crystal; symmetry; system; functional; E_vac − E_CBM [eV]
BaCdAsF; P4/nmm; (100) surface, 13.1 Å film; DFT-r2SCAN; 2.37